DFT results

We ran DFT-HSE06 on a film, in (001) orientation, of NaAsF6 (around 8 Å in thickness, indices relative to the ordered structure's axes) and found that its electron affinity is 4.0 eV.

We ran DFT-PBEsol on a (11-20)-oriented surface of InGaAlSb3 (space group P3m1, trigonal) (film 6.6 angstroms in thickness) and found that its electron affinity is 4.7 eV.